DFT results

Compound & Case & Theory & Remark & Result \\
\hline
amorphous indium gallium zinc oxide with an atomic ratio of In:Ga:Zn = 2:1:1 & O atom (bonded to 4 In; 2.62 Å from the defect) at an O vacancy (charge +2; the missing O was bonded to 3 In and 1 Zn; nearest metals In at 2.2 Å, In at 2.6 Å, Zn at 2.7 Å, In at 2.7 Å and In at 3.3 Å) & r²SCAN & such values missed their lab check; a learned potential made the glass; includes a lasting rearrangement of the glass & quadrupole coupling C_Q of ¹⁷O 3.00 MHz; field-gradient asymmetry η 0.88 \\
low-density amorphous InGaZnO₄ (4.75 g/cm³) & O atom (bonded to 1 In, 1 Ga and 2 Zn at 1.91 to 2.26 Å), defect-free, quenched sample 1 & HSE06 on r2SCAN geometries & such values missed their lab check; a learned potential made the glass & quadrupole coupling C_Q of ¹⁷O -3.15 MHz \\
amorphous indium gallium zinc oxide with an atomic ratio of In:Ga:Zn = 5:1:6 & O atom (bonded to 1 Ga and 2 Zn at 1.82 to 1.95 Å), defect-free, quenched sample 2 & LAK on r2SCAN geometries & such values missed their lab check; a learned potential made the glass & quadrupole coupling C_Q of ¹⁷O 3.73 MHz \\
amorphous indium gallium zinc oxide with an atomic ratio of In:Ga:Zn = 2:2:1 & O atom (bonded to 2 In and 1 Ga at 1.83 to 2.21 Å), defect-free, quenched sample 2 & r²SCAN & such values missed their lab check; a learned potential made the glass & quadrupole coupling C_Q of ¹⁷O 5.38 MHz; field-gradient asymmetry η 0.52 \\
amorphous In-Ga mixed oxide with a molar In-to-Ga ratio of 1:1 & O atom (bonded to 1 In and 2 Ga; to 1 In and 3 Ga without the defect; 1.81 Å from the defect) at interstitial H (charge -1; as a hydroxyl; nearest metals In at 2.4 Å, Ga at 2.5 Å, In at 2.5 Å, In at 2.7 Å and Ga at 3.0 Å) & HSE06 on r2SCAN geometries & such values missed their lab check; a learned potential made the glass; metals trap two of the electrons, and in HSE06 such forms are almost never as stable as charge +1; includes a lasting rearrangement of the glass & quadrupole coupling C_Q of ¹⁷O -5.88 MHz \\
amorphous In-Zn oxide (In:Zn = 1:1) & O atom (bonded to 3 In; 2.83 Å from the defect) at interstitial H (charge -1; as a hydroxyl; nearest metals Zn at 2.4 Å, Zn at 2.5 Å, In at 2.5 Å, In at 2.6 Å and In at 2.7 Å) & r²SCAN & such values missed their lab check; a learned potential made the glass; it may ionize in a larger cell; metals trap two of the electrons, and in HSE06 such forms are almost never as stable as charge +1; includes a lasting rearrangement of the glass & quadrupole coupling C_Q of ¹⁷O 4.59 MHz; field-gradient asymmetry η 0.35 \\
amorphous In-Ga oxide (In:Ga = 1:2) & O atom (bonded to 1 In and 3 Ga at 1.87 to 2.29 Å), defect-free, quenched sample 1 & r2SCAN with semicore states & such values missed their lab check; a learned potential made the glass & quadrupole coupling C_Q of ¹⁷O -2.92 MHz \\
amorphous indium gallium zinc oxide with an atomic ratio of In:Ga:Zn = 1:1:2 & O atom (bonded to 2 Ga and 1 Zn; 2.93 Å from the defect) at interstitial H (charge -1; as H on metal; nearest metals Zn at 1.8 Å, In at 1.9 Å, Zn at 2.9 Å, Ga at 3.0 Å and Zn at 3.2 Å) & r²SCAN & such values missed their lab check; a learned potential made the glass; usually not the lowest form at this charge & quadrupole coupling C_Q of ¹⁷O 4.80 MHz; field-gradient asymmetry η 0.43 \\
amorphous In-Zn oxide (In:Zn = 1:2) & O atom (bonded to 2 In and 1 Zn; 3.98 Å from the defect) at an O vacancy (charge 0; the missing O was bonded to 1 In and 3 Zn; nearest metals In at 1.9 Å, Zn at 2.0 Å, Zn at 2.5 Å, Zn at 2.6 Å and Zn at 3.3 Å) & LAK on r2SCAN geometries & such values missed their lab check; a learned potential made the glass; the structure isn't a minimum in HSE06; includes a lasting rearrangement of the glass & quadrupole coupling C_Q of ¹⁷O 4.81 MHz \\
amorphous Ga-Zn mixed oxide with a molar Ga-to-Zn ratio of 2:1 & O atom (bonded to 1 Ga and 2 Zn; to 2 Ga and 2 Zn without the defect; 3.99 Å from the defect) at interstitial H (charge -1; as a hydroxyl; nearest metals Ga at 2.5 Å, Ga at 2.5 Å, Zn at 2.9 Å, Ga at 3.0 Å and Ga at 3.2 Å) & r²SCAN & such values missed their lab check; a learned potential made the glass; metals trap two of the electrons, and in HSE06 such forms are almost never as stable as charge +1; includes a lasting rearrangement of the glass & quadrupole coupling C_Q of ¹⁷O 2.06 MHz; field-gradient asymmetry η 0.58 \\
amorphous In-Ga mixed oxide with a molar In-to-Ga ratio of 3:1 & O atom (bonded to 4 In; 3.06 Å from the defect) at interstitial H (charge -1; as a hydroxyl; nearest metals In at 2.6 Å, In at 2.6 Å, In at 2.6 Å, In at 2.8 Å and In at 3.1 Å) & LAK on r2SCAN geometries & such values missed their lab check; a learned potential made the glass; it may ionize in a larger cell; metals trap two of the electrons, and in HSE06 such forms are almost never as stable as charge +1; includes a lasting rearrangement of the glass & quadrupole coupling C_Q of ¹⁷O -1.72 MHz \\
amorphous indium gallium zinc oxide with an atomic ratio of In:Ga:Zn = 1:3:2 & O atom (bonded to 1 In and 2 Ga at 1.85 to 2.14 Å) (the higher in coupling of 2 such), defect-free, quenched sample 7 & LAK on r2SCAN geometries & such values missed their lab check; a learned potential made the glass & quadrupole coupling C_Q of ¹⁷O 5.39 MHz \\
amorphous In-Ga mixed oxide with a molar In-to-Ga ratio of 2:1 & O atom (bonded to 3 In and 1 Ga; to 2 In and 1 Ga without the defect; 2.80 Å from the defect) at an O vacancy holding two H (charge 0; as two H on metals; the missing O was bonded to 3 In and 1 Ga; nearest metals Ga at 1.9 Å, In at 2.2 Å, In at 2.3 Å, In at 2.5 Å and In at 3.4 Å) & r²SCAN & such values missed their lab check; a learned potential made the glass & quadrupole coupling C_Q of ¹⁷O 4.27 MHz; field-gradient asymmetry η 0.28 \\
amorphous indium gallium zinc oxide with an atomic ratio of In:Ga:Zn = 3:1:2 & O atom (bonded to 1 In, 1 Ga and 2 Zn; 2.72 Å from the defect) at an O vacancy holding one H (charge +1; as H on metal; the missing O was bonded to 2 In, 1 Ga and 1 Zn; nearest metals Zn at 2.0 Å, In at 2.1 Å, Ga at 2.3 Å, In at 2.5 Å and Zn at 3.2 Å) & HSE06 on r2SCAN geometries & such values missed their lab check; a learned potential made the glass & quadrupole coupling C_Q of ¹⁷O 3.32 MHz \\
amorphous Ga-Zn mixed oxide with a molar Ga-to-Zn ratio of 1:2 & O atom (bonded to 1 Ga and 3 Zn at 1.88 to 2.07 Å), defect-free, quenched sample 2 & LAK on r2SCAN geometries & such values missed their lab check; a learned potential made the glass & quadrupole coupling C_Q of ¹⁷O 3.19 MHz \\
amorphous In-Ga-Zn oxide (In:Ga:Zn = 2:1:2) & O atom (bonded to 4 In; 3.42 Å from the defect) at an O vacancy holding one H (charge +1; as H on metal; the missing O was bonded to 2 In, 1 Ga and 1 Zn; nearest metals Zn at 1.9 Å, In at 2.2 Å, Ga at 2.4 Å, In at 2.6 Å and Zn at 3.1 Å) & LAK on r2SCAN geometries & such values missed their lab check; a learned potential made the glass & quadrupole coupling C_Q of ¹⁷O -0.47 MHz \\
amorphous indium gallium zinc oxide with an atomic ratio of In:Ga:Zn = 10:1:1 & O atom (bonded to 4 In; to 3 In without the defect; 3.85 Å from the defect) at interstitial H (charge +1; as a hydroxyl; nearest metals In at 2.5 Å, In at 2.7 Å, Zn at 2.7 Å, In at 2.9 Å and In at 3.1 Å) & HSE06 on r2SCAN geometries & such values missed their lab check; a learned potential made the glass & quadrupole coupling C_Q of ¹⁷O 4.83 MHz \\
amorphous In-Ga-Zn oxide (In:Ga:Zn = 1:2:1) & O atom (bonded to 1 In, 2 Ga and 1 Zn; to 1 In and 2 Ga without the defect; 3.65 Å from the defect) at interstitial H (charge -1; as a hydroxyl; nearest metals Zn at 2.3 Å, Ga at 2.4 Å, Zn at 2.9 Å, In at 2.9 Å and Ga at 3.0 Å) & HSE06 on r2SCAN geometries & such values missed their lab check; a learned potential made the glass; metals trap two of the electrons, and in HSE06 such forms are almost never as stable as charge +1; includes a lasting rearrangement of the glass & quadrupole coupling C_Q of ¹⁷O -2.86 MHz \\
amorphous In-Ga-Zn oxide (In:Ga:Zn = 2:1:3) & O atom (bonded to 2 In and 1 Zn; to 2 In and 2 Zn without the defect; 3.88 Å from the defect) at interstitial H (charge -1; as a hydroxyl; nearest metals Ga at 2.4 Å, Zn at 2.5 Å, Zn at 2.5 Å, In at 2.5 Å and Zn at 2.6 Å) & LAK on r2SCAN geometries & such values missed their lab check; a learned potential made the glass; it may ionize in a larger cell; metals trap two of the electrons, and in HSE06 such forms are almost never as stable as charge +1; includes a lasting rearrangement of the glass; the sign means little, as η is near 1 & quadrupole coupling C_Q of ¹⁷O 3.06 MHz \\
amorphous Ga-Zn mixed oxide with a molar Ga-to-Zn ratio of 5:1 & O atom (bonded to 3 Ga; 2.67 Å from the defect) at an O vacancy (charge +2; the missing O was bonded to 1 Ga and 2 Zn; nearest metals Ga at 2.3 Å, Zn at 2.9 Å, Ga at 2.9 Å, Zn at 2.9 Å and Ga at 3.3 Å) & LAK on r2SCAN geometries & such values missed their lab check; a learned potential made the glass & quadrupole coupling C_Q of ¹⁷O 6.60 MHz \\
amorphous In2O3 & O atom (bonded to 4 In at 2.05 to 2.24 Å), defect-free, quenched sample 2 & r²SCAN & such values missed their lab check; a learned potential made the glass & quadrupole coupling C_Q of ¹⁷O -1.98 MHz; field-gradient asymmetry η 0.48 \\
amorphous indium gallium zinc oxide with an atomic ratio of In:Ga:Zn = 3:1:1 & O atom (bonded to 4 In; 3.39 Å from the defect) at interstitial H (charge +1; as a hydroxyl; nearest metals Zn at 2.4 Å, In at 2.6 Å, Ga at 2.7 Å, In at 3.1 Å and In at 3.1 Å) & LAK on r2SCAN geometries & such values missed their lab check; a learned potential made the glass & quadrupole coupling C_Q of ¹⁷O -1.85 MHz \\